Simulation summary

DFT-PBEsol gives Bi on the Rh site in RhCuF6 [#148] (1-in-4 replacement) a total spin magnetic moment of the cell of 7.999 μ_B and a largest single-site spin moment (m_max) of 0.795 μ_B.
DFT-r2SCAN gives Be on the Mg site in ordered Mg0.5Zn0.5SiP2 [#82] (1-in-5 replacement) a unit-cell edge length a of 5.462 Å, a cell length c of 10.45 Å, an avg. dopant–NN distance (4 neighbors) of 2.242 Å and an atomic volume change ΔΩ/Ω0 of -2.186 %.